bare GaSb(110) surface, reaction AsH2C(CH3)3(g) → AsHC(CH3)3* + H* (dissociative adsorption; AsHC(CH3)3 goes to the Ga atom and H to the Sb atom) at two bonded surface atoms (bare Ga and bare Sb), 1.58 nm² surface cell
functional: r2SCAN+rVV10
As-Ga distance at the transition state (a bond that the reaction forms): 2.48 Å
H-Sb distance at the transition state (a bond that the reaction forms): 1.91 Å
As-H distance at the transition state (a bond that the reaction breaks): 1.96 Å
lower bound on the transition state's imaginary frequency: 597 cm-1